formula  case  theory  remark  result
otherwise Cl-covered Si(001)-2×1  reaction GaCl3(g) → GaCl2* + Cl* (dissociative adsorption) at the two atoms of one dimer (bare Si and bare Si), 2.36 nm² cell  r2SCAN+rVV10  the saddle may be that of another motion  zero-point correction to the activation barrier (from the adsorbed state) -0.01 eV; zero-point correction to the transition-state energy (relative to the separated reactants) 0.02 eV
the reaction RuO(OH)* + H* → RuO* + H2O* on Ru(0001)  -  rev-vdW-DF2  this method missed its lab check; the saddle is only one stage's, and another may be higher; DFT didn't follow the whole path; the saddle is mainly another motion than the bond's breaking  activation barrier from the separately adsorbed reactants 1.17 eV
non-crystalline silicon oxycarbide containing 9 atom % C but no H (simulation cell Si$_{42}$C$_{10}$O$_{64}$)  reaction Si-C + NH3 → Si-NH2 + H-C of one molecule with one Si-C bond, lowest found in a search over such bonds  rev-vdW-DF2 on r2SCAN+rVV10 geometries  barely checked against measurements; the glass is a bond-switching model; probably about 0.2 eV too low, to judge by coupled cluster on molecules  transition-state energy (relative to the free gas and the empty glass) 0.44 eV
Pb atom inserted into amorphous Al$_{2}$O$_{3}$  charge +4, Fermi level at mid-gap, mean over cells' lowest sites  PBEsol on r2SCAN geometries  not checked against measurements; a learned potential made the glass  solution energy (against bulk Pb) 6.49 eV; solution energy (against a free Pb atom) 3.14 eV
amorphous SiO2 on β-Ga2O3(001)  Ga atom (bonded to 4 O at 1.81 to 1.85 Å; 4.5 Å into the β-Ga2O3 from the interface) in a stack  PBEsol ΔSCF on HSE06 geometries  atoms' shifts narrowly missed their lab check; one small model of the interface  core-level Ga 2p binding-energy shift (relative to the mean line inside the β-Ga2O3) -0.22 eV; initial-state part of the Ga 2p shift (relative to the mean line inside the β-Ga2O3) -0.24 eV; final-state (screening) part of the Ga 2p shift (relative to the mean line inside the β-Ga2O3) 0.02 eV
vanadium on Mo's site in free-standing monolayer MoS2 (2H) under 2% biaxial tension  -  rev-vdW-DF2  such values missed their lab check  transition level above valence band (+1/0) -0.26 eV; transition level below conduction band (+1/0) 1.58 eV; transition level relative to the vacuum level (+1/0) -6.32 eV; transition level above valence band (0/-1) 0.50 eV; transition level below conduction band (0/-1) 0.81 eV; transition level relative to the vacuum level (0/-1) -5.55 eV
hydroxylated ZrO$_{2}$($\bar{1}$11) in the monoclinic phase, with 4.5 bridging OH/nm²  reaction Hacac → acac* + H* (by O-H scission; Hacac = acetylacetone (enol)), 1.33 nm² cell, gas at 10 Pa  transition-state theory on ωB97M-V//r2SCAN+rVV10  r2SCAN+rVV10 missed its lab check on sticking probabilities; a lower path may exist  log10 of the rate constant of the reaction from the adsorbed state in s⁻¹ (250 °C) 12.1
hydrogen interstitial (H_i) in amorphous Ga-Zn oxide with Ga:Zn = 1:1  162-atom sample no. 5, Fermi level at the conduction band minimum, against ½H2  HSE06  a learned potential made the glass; not checked against measurements  formation energy at the most stable site (charge +1) -0.31 eV; formation energy at the most stable site (charge -1, counting only the hydride at -1) 0.17 eV; formation energy at the most stable site (charge -1, as a hydroxyl beside two trapped electrons) -0.15 eV
(2 × 2) reconstruction of H-covered GaP(001)  reaction GaCl(g) → GaCl* (adsorption of a growth species), one H on each dimer, 1.18 nm² cell  r2SCAN+rVV10  not checked against measurements  adsorption energy (negative if bound) -0.77 eV
dissociative electron capture by gaseous WClBr4 to give WBr4 + Cl⁻  -  r2SCAN-D4//ωB97X-D3(BJ)  not checked against measurements  thermochemical threshold energy at 0 K -0.76 eV
bare W(110)  reaction RuCpEt(CO)2 → C9H9O2Ru* + H* (by C-H scission; RuCpEt(CO)2 = dicarbonyl(cyclopentadienyl)(ethyl)ruthenium), 1.13 nm² cell, gas at 10 Pa  transition-state theory on r2SCAN+rVV10  this method missed its lab check on sticking probabilities  log10 of the net rate per site in s⁻¹, ignoring competing reactions (150 °C) 4.2; log10 of the net rate per site in s⁻¹, ignoring competing reactions (250 °C) 4.2; log10 of the net rate per site in s⁻¹, ignoring competing reactions (350 °C) 4.1; log10 of the net rate per site in s⁻¹, ignoring competing reactions (450 °C) 4.1
an adlayer of atomic C on Ir(111)  1.03 nm² cell  rev-vdW-DF2  -  mean formation energy per adsorbate (1.0 per nm², against CH4(g) and H2(g)) 1.38 eV; mean formation energy per adsorbate (3.9 per nm², against CH4(g) and H2(g)) 1.53 eV; mean formation energy per adsorbate (5.8 per nm², against CH4(g) and H2(g)) 1.76 eV; mean formation energy per adsorbate (6.8 per nm², against CH4(g) and H2(g)) 1.87 eV; mean formation energy per adsorbate (7.8 per nm², against CH4(g) and H2(g)) 2.01 eV; mean formation energy per adsorbate (9.7 per nm², against CH4(g) and H2(g)) 2.28 eV